| Crystal | Case | Functional | Remark | Initial-state Ga 1s binding-energy shift (relative to its element's mean in the defect-free film) [eV] | Initial-state Ga 1s binding-energy shift (relative to the same atom without the defect) [eV] |
|---|---|---|---|---|---|
| low-density amorphous InGaZnO4 (5.53 g/cm³) | Ga atom (bonded to 4 O; 2.52 Å from the defect) at an O vacancy holding two H (charge 0; as two H on metals; the missing O was bonded to 1 In and 2 Ga; nearest metals Ga at 1.6 Å, In at 2.2 Å, Ga at 2.5 Å, Zn at 2.9 Å and Ga at 3.6 Å) | DFT-r2SCAN | not checked against measurements; a learned potential made the glass; with the core hole its sign may differ | 0.25 | 0.32 |
| amorphous phase of In-Ga-Zn-O with 1:3:2 cation stoichiometry | Ga atom (bonded to 4 O; 3.52 Å from the defect) at an O vacancy holding one H (charge -1; as H on metal; the missing O was bonded to 2 In and 1 Ga; nearest metals In at 1.4 Å, In at 1.8 Å, Ga at 2.3 Å, Zn at 3.4 Å and Zn at 3.4 Å) | DFT-r2SCAN | not checked against measurements; a learned potential made the glass; metals trap two of the electrons, and in HSE06 such forms are almost never as stable as charge +1; without the cell's charged background, about 0.2 eV higher per unit of positive charge; with the core hole its sign may differ | -0.18 | -0.12 |
| amorphous Ga2O3 | Ga atom (bonded to 5 O; to 4 O without the defect; 3.88 Å from the defect) at an O vacancy (charge +2; the missing O was bonded to 3 Ga; nearest metals Ga at 2.1 Å, Ga at 2.4 Å, Ga at 3.0 Å, Ga at 3.2 Å and Ga at 3.5 Å) | DFT-r2SCAN | not checked against measurements; a learned potential made the glass; the structure isn't a minimum in HSE06; includes a lasting rearrangement of the glass; without the cell's charged background, about 0.2 eV higher per unit of positive charge; with the core hole its sign may differ | 0.41 | 0.17 |
| amorphous phase of In-Ga-Zn-O with 1:4:1 cation stoichiometry | Ga atom (bonded to 5 O; 2.39 Å from the defect) at an O vacancy holding one H (charge -1; as H on metal; the missing O was bonded to 3 Ga; nearest metals Ga at 1.8 Å, Ga at 2.2 Å, Ga at 2.4 Å, Ga at 2.8 Å and Zn at 3.2 Å) | DFT-r2SCAN | not checked against measurements; a learned potential made the glass; it may ionize in a larger cell; metals trap two of the electrons, and in HSE06 such forms are almost never as stable as charge +1; without the cell's charged background, about 0.2 eV higher per unit of positive charge; with the core hole its sign may differ | 0.14 | 0.10 |
| non-crystalline In-Ga oxide of metal composition In:Ga = 3:1 | Ga atom (neighbours O at 1.91, 1.91, 1.92 and 1.93 Å; H at 1.68 Å; nearest metal Ga at 3.21 Å; 1.68 Å from the defect) at interstitial H (charge -1; as H on metal; nearest metals Ga at 1.7 Å, In at 1.7 Å, Ga at 2.6 Å, In at 2.9 Å and In at 3.4 Å) | DFT-r2SCAN | not checked against measurements; a learned potential made the glass; usually not the lowest form at this charge; includes a lasting rearrangement of the glass; without the cell's charged background, about 0.2 eV higher per unit of positive charge; with the core hole its sign may differ | -0.07 | -0.15 |
| non-crystalline Ga-Zn oxide of metal composition Ga:Zn = 2:1 | Ga atom (bonded to 5 O; 3.54 Å from the defect) at an O vacancy (charge +2; the missing O was bonded to 1 Ga and 2 Zn; nearest metals Ga at 1.9 Å, Zn at 2.9 Å, Ga at 2.9 Å, Zn at 3.0 Å and Zn at 3.1 Å) | DFT-r2SCAN | not checked against measurements; a learned potential made the glass; without the cell's charged background, about 0.2 eV higher per unit of positive charge; with the core hole its sign may differ | -0.39 | 0.04 |
| amorphous phase of In-Ga-Zn-O with 4:1:1 cation stoichiometry | Ga atom (with a share of the trapped electrons; neighbours O at 1.94, 1.95, 1.97 and 2.19 Å; nearest metal In at 2.81 Å; 1.69 Å from the defect) at an O vacancy holding one H (charge -1; as H on metal; the missing O was bonded to 3 In and 1 Zn; nearest metals Ga at 1.7 Å, In at 1.7 Å, In at 2.5 Å, In at 2.9 Å and Zn at 3.2 Å) | DFT-r2SCAN | not checked against measurements; a learned potential made the glass; metals trap two of the electrons, and in HSE06 such forms are almost never as stable as charge +1; without the cell's charged background, about 0.2 eV higher per unit of positive charge; with the core hole its sign may differ | 0.21 | 0.23 |
| amorphous phase of In-Ga-Zn-O with 1:3:6 cation stoichiometry | Ga atom (with a share of the trapped electrons; neighbours O at 1.83, 1.83 and 1.93 Å; nearest metal Zn at 2.64 Å; 1.58 Å from the defect) at an O vacancy (charge 0; the missing O was bonded to 1 Ga and 3 Zn; nearest metals Ga at 1.6 Å, Zn at 1.6 Å, Zn at 1.9 Å, Zn at 2.5 Å and Zn at 3.3 Å) | DFT-r2SCAN | not checked against measurements; a learned potential made the glass; with the core hole its sign may differ | 0.17 | 0.28 |
| non-crystalline In-Ga oxide of metal composition In:Ga = 1:5 | Ga atom (bonded to 4 O; 3.69 Å from the defect) at an O vacancy (charge +2; the missing O was bonded to 1 In and 2 Ga; nearest metals Ga at 2.0 Å, In at 2.4 Å, Ga at 2.5 Å, Ga at 3.4 Å and Ga at 3.7 Å) | DFT-r2SCAN | not checked against measurements; a learned potential made the glass; the structure isn't a minimum in HSE06; includes a lasting rearrangement of the glass; without the cell's charged background, about 0.2 eV higher per unit of positive charge; with the core hole its sign may differ | 0.45 | 0.23 |
| amorphous phase of In-Ga-Zn-O with 2:2:1 cation stoichiometry | Ga atom (bonded to 4 O; 2.54 Å from the defect) at interstitial H (charge +1; as a hydroxyl; nearest metals Ga at 2.5 Å, Ga at 2.5 Å, In at 2.6 Å, Ga at 2.7 Å and In at 3.1 Å) | DFT-r2SCAN | not checked against measurements; a learned potential made the glass; without the cell's charged background, about 0.2 eV higher per unit of positive charge; with the core hole its sign may differ | -0.13 | 0.05 |
| non-crystalline Ga-Zn oxide of metal composition Ga:Zn = 1:2 | Ga atom (bonded to 4 O; 2.36 Å from the defect) at interstitial H (charge +1; as a hydroxyl; nearest metals Ga at 2.4 Å, Zn at 2.4 Å, Zn at 2.4 Å, Zn at 2.7 Å and Zn at 2.9 Å) | DFT-r2SCAN | not checked against measurements; a learned potential made the glass; includes a lasting rearrangement of the glass; without the cell's charged background, about 0.2 eV higher per unit of positive charge; with the core hole its sign may differ | 0.09 | 0.19 |
| non-crystalline In-Ga oxide of metal composition In:Ga = 1:1 | Ga atom (bonded to 4 O; 3.16 Å from the defect) at an O vacancy (charge +2; the missing O was bonded to 2 In and 1 Ga; nearest metals In at 2.1 Å, In at 2.7 Å, Ga at 3.0 Å, Ga at 3.1 Å and Ga at 3.2 Å) | DFT-r2SCAN | not checked against measurements; a learned potential made the glass; includes a lasting rearrangement of the glass; without the cell's charged background, about 0.2 eV higher per unit of positive charge; with the core hole its sign may differ | -0.01 | -0.01 |
| amorphous phase of In-Ga-Zn-O with 1:2:1 cation stoichiometry | Ga atom (bonded to 4 O; 2.96 Å from the defect) at interstitial H (charge +1; as a hydroxyl; nearest metals Ga at 2.5 Å, In at 2.7 Å, Zn at 2.7 Å, In at 2.9 Å and Ga at 2.9 Å) | DFT-r2SCAN | not checked against measurements; a learned potential made the glass; without the cell's charged background, about 0.2 eV higher per unit of positive charge; with the core hole its sign may differ | 0.20 | -0.02 |
| amorphous In-Ga oxide (In:Ga = 1:2) | Ga atom (bonded to 4 O; 3.28 Å from the defect) at interstitial H (charge -1; as a hydroxyl; nearest metals Ga at 2.3 Å, Ga at 2.6 Å, Ga at 2.7 Å, In at 2.8 Å and Ga at 3.1 Å) | DFT-r2SCAN | not checked against measurements; a learned potential made the glass; metals trap two of the electrons, and in HSE06 such forms are almost never as stable as charge +1; includes a lasting rearrangement of the glass; without the cell's charged background, about 0.2 eV higher per unit of positive charge; with the core hole its sign may differ | 0.04 | -0.21 |
| amorphous phase of In-Ga-Zn-O with 2:1:1 cation stoichiometry | Ga atom (bonded to 4 O; 2.41 Å from the defect) at interstitial H (charge +1; as a hydroxyl; nearest metals Ga at 2.4 Å, In at 2.5 Å, Zn at 2.6 Å, In at 2.6 Å and Zn at 3.0 Å) | DFT-r2SCAN | not checked against measurements; a learned potential made the glass; without the cell's charged background, about 0.2 eV higher per unit of positive charge; with the core hole its sign may differ | -0.11 | 0.04 |
| amorphous phase of In-Ga-Zn-O with 3:1:1 cation stoichiometry | Ga atom (bonded to 5 O; 3.88 Å from the defect) at an O vacancy (charge 0; the missing O was bonded to 2 In and 1 Zn; nearest metals In at 2.0 Å, Zn at 2.1 Å, In at 2.6 Å, In at 2.7 Å and Ga at 3.4 Å) | DFT-r2SCAN | not checked against measurements; a learned potential made the glass; it may ionize in a larger cell; with the core hole its sign may differ | -0.04 | 0.01 |